Simulation summary

According to r²SCAN+rVV10, Sb2SiSe5 (space group Cmc21, #36) has a net moment of 0.00 μB/atom. According to r²SCAN, MgFeAlSbTe3 (space group Pc, #7) has a net moment of 0.00 μB/atom. At the r²SCAN level, YNiZn4 (space group P-6m2, #187) shows a net moment of 0.00 μB/atom. According to r²SCAN+U, In2Cr2O7 (space group C2/m, #12) has a net moment of 0.00 μB/atom.